Simulation summary

cubic Nb6SnSb [Pm-3, cubic] was studied in r2SCAN, where its modulus of elasticity in shear equals 63 GPa and its elastic modulus equals 168 GPa.
Within PBEsol, tetragonal WBeB [I4_1md, tetragonal] is found to have a modulus of elasticity in shear of 199 GPa and an elastic modulus of 485 GPa.
Ta3MoNi4Si4 [Pm] was studied in r2SCAN, where its modulus of elasticity in shear equals 110 GPa and its elastic modulus equals 287 GPa.
Within r2SCAN+rVV10, cubic KTlO [F-43m, cubic] is found to have a modulus of elasticity in shear of 10.7 GPa and an elastic modulus of 27.5 GPa.